DFT results

Task: estimate the HSE06 result for BaPt2S4 [P2_1/m].
Answer: computed bandgap 2.12 eV

Task: estimate the r2SCAN+rVV10 shifted to the HSE06 gap result for Br6Hg2KNa [R-3].
Answer: ordinary refractive index at 589 nm 2.02 and refractive index n in the crystallographic c direction at λ = 589 nm 1.70

Task: estimate the r²SCAN result for Cl3H4NPb [R3].
Answer: non-SOC r2SCAN band gap 3.11 eV

Task: estimate the r²SCAN result for CuMgPt2 [I4/mmm].
Answer: imaginary part of the dielectric constant due to interband transitions at 0.5 eV 39, imaginary part of the dielectric constant due to interband transitions at 0.75 eV 31, imaginary part of the dielectric constant due to interband transitions at 1 eV 24, imaginary part of the dielectric constant due to interband transitions at 1.25 eV 23, imaginary part of the dielectric constant due to interband transitions at 1.5 eV 20 and imaginary part of the dielectric constant due to interband transitions at 2 eV 14